Simulation summary

Ni-Cd-Pb compound Ni₂CdPb (Fm-3m) | r2SCAN+rVV10 | formation energy 0.18 eV per atom
iron zirconium fluoride FeZrF₇ (C2/c) | r2SCAN+U+rVV10 | formation energy -3.42 eV per atom
CdIn₂SiAs₄ (I-42m) | r2SCAN+rVV10 | formation energy -0.27 eV per atom
Ca₄Nd₄Cu₃Al₂O₁₆ (Cmcm) | r2SCAN | formation energy -2.88 eV per atom
Ge₃Sb₄ (R-3m) | r2SCAN+rVV10 | formation energy 0.19 eV per atom
NaLaTaMoO₆ (P2₁) | r2SCAN | formation energy -2.86 eV per atom
GaRuO4 (P-421m) | SCAN | formation energy -1.48 eV per atom
yttrium cobalt oxide YCoO₃ (Pnma) | HSE06 | formation energy -2.51 eV per atom
vanadium cobalt phosphide VCoP (Pnma) | r2SCAN | formation energy -0.84 eV per atom
Al4SiC4 (Pnma) | r2SCAN | formation energy -0.20 eV per atom
barium lead chromium oxide BaPbCr₂O₅ (P-1) | r2SCAN+U | formation energy -2.26 eV per atom
InZrSbO₆ (P-31c) | r2SCAN+rVV10 | formation energy -2.38 eV per atom
P₂SI₄ (Fdd2) | r2SCAN | formation energy -0.10 eV per atom
indium aluminum tin oxide InAlSnO₄ (P2₁/c) | r2SCAN+rVV10 | formation energy -2.20 eV per atom
molybdenum beryllium carbide MoBe₄C₃ (P6₃/mmc) | r2SCAN | formation energy -0.26 eV per atom
barium niobium cobalt arsenide BaNb₂Co₂As₄ (Pmna) | r2SCAN+rVV10 | formation energy -0.63 eV per atom
ScC3N5 (P-1) | r2SCAN+rVV10 | formation energy -0.51 eV per atom
Sb₂Po₂Se (Pnma) | r2SCAN+D4 | formation energy -0.08 eV per atom
NiSi2S5 (I212121) | r2SCAN+rVV10 | formation energy -0.64 eV per atom
Ta2WO7 (C2/c) | r2SCAN+rVV10 | formation energy -2.75 eV per atom
PdGa2Se4 (P21/c) | r2SCAN+rVV10 | formation energy -0.59 eV per atom
Fe2Al2Ge (I4/mmm) | r2SCAN | formation energy -0.04 eV per atom
CoO(CO2)F (P-1) | r2SCAN+U+rVV10 | formation energy -1.40 eV per atom
Ca₂PtGeP₄ (P1) | r2SCAN | formation energy -0.75 eV per atom
iron silver selenide Fe₅AgSe₂ (Cmcm) | r2SCAN+rVV10 | formation energy -0.10 eV per atom
palladium carbide PdC (P3) | r2SCAN+rVV10 | formation energy 0.07 eV per atom
niobium silicide Nb₅Si₂ (C2/m) | r2SCAN | formation energy -0.51 eV per atom
barium copper oxide BaCu₂O₃ (P4₃2₁2) | r2SCAN+U | formation energy -1.52 eV per atom
cesium iron oxide Cs₅Fe₃O₆ (P2₁2₁2₁) | r2SCAN+U | formation energy -1.56 eV per atom
zirconium osmium boride Zr₅Os₂B₈ (Immm) | r2SCAN | formation energy -0.81 eV per atom
platinum vanadium oxide PtVO₂ (Pm) | r2SCAN+U | formation energy -1.75 eV per atom
In₂TeSe₅ (P1) | r2SCAN+rVV10 | formation energy -0.41 eV per atom